Computed values

r2SCAN meta-GGA predicts that Pd2CuAg (space group P4/mmm) has a rigidity modulus of 48 GPa and a modulus of elasticity in tension of 130 GPa.
r2SCAN meta-GGA predicts that Na2Si2O5 (space group I4cm) has a rigidity modulus of 17 GPa and a modulus of elasticity in tension of 44 GPa. Experiment gives Na2Si2O5 (amorphous) a shear modulus of 22.9 GPa and a Young's modulus of 60.3 GPa.